We ran GGA-PBEsol on Sc3BAlN5 (Cm) and found that its lowest optical-branch frequency at the BZ center (negative for an imaginary mode) is 160.8 1/cm.

We ran LDA on InAlPSb (R3m) (-1% (0001) biaxial strain) and found that its lowest optical-branch frequency at the BZ center (negative for an imaginary mode) is 51.39 1/cm.

We ran revPBE on wurtzite GaAs (P63mc) (uniaxial strain ε = -2.25% along [11-20]) and found that its lowest optical-branch frequency at the BZ center (negative for an imaginary mode) is 57.38 1/cm.

When Pd2Mg3 (P-3m1) is calculated with GGA-PBEsol, the lowest optical-branch frequency at the BZ center (negative for an imaginary mode) is 113.8 1/cm.

We ran GGA-PBEsol on ZrSiO4 (F-43m) (-0.5% (110) biaxial strain) (remark: doubtful) and found that its lowest optical-branch frequency at the BZ center (negative for an imaginary mode) is 24.59 1/cm.

We ran GGA-PBE on wurtzite MgS (P63mc) and found that its lowest optical-branch frequency at the BZ center (negative for an imaginary mode) is 88.99 1/cm, its mean electronic dielectric constant ε∞ is 4.015, its n∞ (orientational average) is 2.004 and its Δn (ne − no) is 0.025. In the lab, MgS (B1, Fm-3m) shows a refractive index of 2.271 (at 589 nm). In the lab, MgS (rock-salt, Fm-3m) shows an electronic permittivity of 5.11.

When Ge5Si3 (P3m1) (+1% (0001) biaxial strain) is calculated with GFN1-xTB (tight binding), the lowest optical-branch frequency at the BZ center (negative for an imaginary mode) is 47.85 1/cm.

We ran GGA-PBE on NbGa3 (I4/mmm) (at 5 GPa) and found that its lowest optical-branch frequency at the BZ center (negative for an imaginary mode) is 108.9 1/cm.

When NaAgSe (P4/nmm) (-1.5% (001) biaxial strain) is calculated with LDA, the lowest optical-branch frequency at the BZ center (negative for an imaginary mode) is 49.32 1/cm.

We ran PBE+D3(BJ) on SnGeS2Se2 (Pm) (+0.8% uniaxial strain along [001]) and found that its lowest optical-branch frequency at the BZ center (negative for an imaginary mode) is 73.44 1/cm.

When cubic BiAlO3 (under an applied pressure of 6 GPa) is calculated with GGA-PBEsol, the lowest optical-branch frequency at the BZ center (negative for an imaginary mode) is -152.4 1/cm, the mean electronic dielectric constant ε∞ is 8.046, the n∞ (orientational average) is 2.837 and the Δn (ne − no) is 0.000.

When BiOF (R-3m) (biaxially strained by -3.6% in the (0001) plane, cell otherwise fixed) is calculated with GGA-PBEsol, the lowest optical-branch frequency at the BZ center (negative for an imaginary mode) is 74.74 1/cm, the mean electronic dielectric constant ε∞ is 4.857, the n∞ (orientational average) is 2.204 and the Δn (ne − no) is -0.127. As measured, unstrained BiOF (zavaritskite, P4/nmm) has a refractive index of 2.213 (at 589 nm).

We ran GGA-PBEsol on L12 YAl3 and found that its lowest optical-branch frequency at the BZ center (negative for an imaginary mode) is 182.3 1/cm.

When GeSi3 (P2/m) (-0.8% (100) biaxial strain) is calculated with SevenNet-0 (machine-learned potential), the lowest optical-branch frequency at the BZ center (negative for an imaginary mode) is 102.6 1/cm.

When RuAl2 (I4/mmm) (under an applied pressure of 8 GPa) is calculated with GGA-PBEsol, the lowest optical-branch frequency at the BZ center (negative for an imaginary mode) is 281.0 1/cm.

We ran PET-MAD-S 1.6 (machine-learned potential) on Ga3AlP2N2 (P3m1) and found that its lowest optical-branch frequency at the BZ center (negative for an imaginary mode) is 83.59 1/cm.

When YGa2AlN4 (Pm) is calculated with PET-OMAD-S+D3(BJ) (machine-learned potential), the lowest optical-branch frequency at the BZ center (negative for an imaginary mode) is 106.1 1/cm.

We ran GGA-PBEsol on LiTaO3 (Cmcm) and found that its lowest optical-branch frequency at the BZ center (negative for an imaginary mode) is 66.16 1/cm and its mean electronic dielectric constant ε∞ is 3.262. In experiments on LiTaO3 (R3c), the electronic permittivity is 4.53 (single crystal, along c, 300 K, infrared reflectivity fit).

We ran r²SCAN on β-MoSi2 and found that its lowest optical-branch frequency at the BZ center (negative for an imaginary mode) is 199.3 1/cm.

We ran PBE+U on BaCaTi2O6 (I-42m) and found that its lowest optical-branch frequency at the BZ center (negative for an imaginary mode) is -61.91 1/cm.

We ran MACE-MPA-0 (machine-learned potential) on NaTi2CSb (P4/mmm) and found that its lowest optical-branch frequency at the BZ center (negative for an imaginary mode) is -79.78 1/cm.

We ran GFN1-xTB (tight binding) on In3GaP4 (P-4m2) (-0.8% (001) biaxial strain) and found that its lowest optical-branch frequency at the BZ center (negative for an imaginary mode) is 50.81 1/cm.

When B2 WMo (-4.5% strain along [111], no Poisson relaxation) is calculated with GGA-PBE, the lowest optical-branch frequency at the BZ center (negative for an imaginary mode) is 188.7 1/cm.

We ran GGA-PBE on SrTiSi2 (Pmc21) and found that its lowest optical-branch frequency at the BZ center (negative for an imaginary mode) is 79.87 1/cm.